DFT results

formula	system	theory	N z-coordinate relative to the top atoms of the clean slab (positive towards vacuum) [Å]	closest nitrogen–niobium contact distance [Å]	q_Bader(N) [e]
subsurface nitrogen occupying an interstitial position in Nb(110)	1.6 N atoms/nm², lowest-energy site within 2.15 Å below the surface	rev-vdW-DF2	-0.96	2.01	-1.62